Calculated properties

According to r2SCAN-D4//PBE0-D3(BJ), the gas-phase reaction Pd(acac)2 + HF → PdF(acac) + Hacac (acac: acetylacetonato) (remark: not checked against measurements) has a ΔrH(298 K) of 157.2 kJ mol⁻¹.
At the DFT-PBEsol level, 6-atom Pd nucleus on a Ru(0001) substrate (unreacted adsorbed state) (remark: the same calculation in r2SCAN+rVV10 missed its lab check; a larger cell may hold a lower, longer shape) shows an energy of the heaped or upright form less the flat-lying form of 1.56 eV.
According to scalar-relativistic MP2, the calcium–titanium neutral-atom pair in isolation (lowest state identified, spin-unrestricted SCF) (remark: unlike r2SCAN's) has a N↑ − N↓ at 0.35 Å separation of 0.00, a N↑ − N↓ at 0.9 Å separation of 2, a N↑ − N↓ at 1.6 Å separation of 0.00, a N↑ − N↓ at 1.8 Å separation of 0.00 and a N↑ − N↓ at 2.4 Å separation of 2.
According to transition-state theory on r2SCAN+rVV10, the reaction H* + H* → H2(g) (recombinative desorption) at two neighbouring top atoms (In-H and Ga-H) on H-precovered GaN(0001) (H coverage of 3/4 monolayer, surface supercell of 1.05 nm²) (remark: this method missed its lab check on barriers; the products lie above the transition state) has a decadic logarithm of the kinetic constant for passing over the barrier, k in s⁻¹, at 700 °C of 5.3, a decadic logarithm of the kinetic constant for passing over the barrier, k in s⁻¹, at 900 °C of 6.7 and a decadic logarithm of the kinetic constant for passing over the barrier, k in s⁻¹, at 1100 °C of 7.6.
According to rev-vdW-DF2//r2SCAN+rVV10, the etch step (*Si)SiCl3 + HCl(g) → *SiH + SiCl4(g) (HCl breaking the last Si-Si back bond; once the site has reacted with 2 Cl2) on Si0.5Ge0.5(100) (2×1) reconstruction with one Cl on each atom of the dimers (surface unit cell of 1.22 nm²) (remark: r2SCAN+rVV10 missed its lab check on barriers; a barrierless path may exist; a higher saddle may lie on the way; includes the strain of a crowded layer; one random arrangement of the alloy; other bonds change too; the saddle covers only a later part of the step) has an activation energy from the initial state of 0.95 eV and a TS energy relative to separated reactants of -0.23 eV.
At the DFT-r2SCAN level, an O atom (bonded to 1 In, 1 Ga and 1 Zn at 1.82 to 2.12 Å) in reduced-density amorphous InGaZnO4 (ρ = 5.53 g cm⁻³) (undefected host, quenched structure no. 1) (remark: such values missed their lab check; a learned potential made the glass) shows a ¹⁷O quadrupolar coupling constant C_Q of 4.88 MHz and a quadrupolar asymmetry parameter η_Q of 0.37.
According to B3LYP-D4/C-PCM with 12 explicit outer waters, the [Sc(OH)2(H2O)4]⁺ cation in water (octahedral, S = 0) has an average Sc–OH bond length of 1.996 Å, an average Sc–O_w bond distance of 2.222 Å, an avg. no. of H-bonds donated to outer H₂O of 9.5 and a mean number of H-bonds accepted by the solute from the outer waters of 3.5.
According to r2SCAN+rVV10, a pseudomorphically strained Os thin film on an adsorbate-free TaC(100) substrate (2 ML) has a WF of 5.11 eV, a shortest distance between the first layer and substrate C atoms of 2.02 Å, a net atomic charge from Bader analysis, per first-layer atom of -0.03 e, a surface-layer spin moment per atom, magnitude, from Hirshfeld analysis of 0.96 Bohr magnetons and a top-layer d-band center, ε_d − E_F of -1.47 eV.
According to ωB97M-V//r2SCAN+rVV10, the reaction Si3H8 → SiH(SiH3)2* + H* on amorphous Al2O3 with 7.2 OH per nm² (1.11 nm² cell) (remark: r2SCAN+rVV10 missed its lab check on barriers; a higher saddle may lie on the way; includes a surface proton's move; one patch of a glass that a learned potential made; the slab has a lower form) has an energy barrier with respect to the adsorbed state of 1.61 eV.
At the transition-state theory on r2SCAN-D4//PBE0-D3(BJ) level, the gas-phase reaction SiF4 + H2S → SiF3(SH) + HF (remark: not checked against measurements; the barrier from the reactants' complex may be much higher) shows a log10 of the rate per molecule in s⁻¹ at a co-reactant partial pressure of 100 Pa and 200 °C of -13.4, a log10 of the rate per molecule in s⁻¹ at a co-reactant partial pressure of 100 Pa and 300 °C of -10.5 and a log10 of the rate per molecule in s⁻¹ at a co-reactant partial pressure of 100 Pa and 400 °C of -8.4.
According to ωB97M-V/SMD//B3LYP-D4, the aqueous oxidation of the Ge-Sn bond of Ge(OH)3-SnH3 (a cluster model of GeSn) by H2O2 (3 further explicit waters, etchant at 1 mol/L, multistep oxidation) (remark: this method missed its lab check; probably too high, as this functional overestimates saddles with a long O-O bond) has an electronic energy of the second transition state relative to the separated reactants (Sn-O forms, Ge-Sn breaks, O-O breaks and 2 H transfers) of 72.0 kJ/mol.
At the r2SCAN+rVV10//rev-vdW-DF2 level, the reaction NH2* + O* → NH* + OH* on the N/Ti-terminated TiN(100) surface (remark: not checked against measurements) shows an energy of reaction with all species adsorbed separately of 0.66 eV.
According to optB86b-vdW, 2L BN (parallel stacking, Ab Bc → Ab Ca sliding) (out-of-plane pressure of 0.5 GPa, stacking labeled bottom to top, anions in uppercase) (remark: not checked against measurements; sensitive to the choice of valence shells) has a shear DW energy (FK model) of 0.772 eV/nm, a tensile DW energy (FK model) of 1.237 eV/nm and a width of a tensile domain wall in the Frenkel–Kontorova model of 10.10 nm.
According to PW6B95-D3(BJ)//ωB97X-D3(BJ), B(CH3)3 + AlCl3 → BCl(CH3)2 + Al(CH3)Cl2 (gas-phase ligand exchange) (remark: not checked against measurements) has a reaction enthalpy ΔH_r (298 K) of 39.2 kJ mol⁻¹.
At the r2SCAN + a Boltzmann size-effect model level, ordered Mg0.5Cd0.5Ag in Fm-3m (single-crystalline, (111) top surface, I ∥ [10-1], specularity parameter p = 0 at all surfaces) (remark: not checked against measurements; its bulk resistivity comes from a calculation that missed its lab check) shows a ρ(295 K) of a square wire, w = h = 5 nm of 25.3 μΩ·cm, a ρ(295 K) of a square wire, w = h = 10 nm of 14.7 μΩ·cm and a ρ(295 K) of a square wire, w = h = 20 nm of 9.37 μΩ·cm.
At the r2SCAN + transition-state theory with r2SCAN vibrations level, rhodium silicide in P213 (Si-rich by 0.2 at.%) (remark: this method missed its lab check on diffusion in compounds; a lower path may exist) shows an activation energy for net-transport (not tracer) diffusion of Rh at 300 °C of 2.81 eV, a log₁₀(D / cm² s⁻¹) for net Rh transport at 100 °C (non-tracer) of -40.3, a log₁₀(D / cm² s⁻¹) for net Rh transport at 300 °C (non-tracer) of -27.0, a log₁₀(D / cm² s⁻¹) for net Rh transport at 400 °C (non-tracer) of -23.3, a diffusion prefactor D_0 for net transport of rhodium, not tracer of 0.005 cm²/s and a diffusion activation volume of Rh, net mass transport rather than tracer of 0.42 atomic volumes.